crystal  symmetry  case  method  remark  initial-state ΔBE(Zr 3d) vs. defect-free crystal (single atom at r = 3.2 Å from defect center) [eV]  initial-state ΔBE(Zr 3d) vs. defect-free crystal (single atom at r = 3.8 Å from defect center) [eV]  initial-state ΔBE(Zr 3d) vs. defect-free crystal (single atom at r = 4.3 Å from defect center) [eV]
monoclinic ZrO2  P21/c  Mg on Zr's site next to Si on Zr's site, charge -2  DFT-r2SCAN  such values missed their lab check, which had only other elements  -0.23  -0.61  -0.45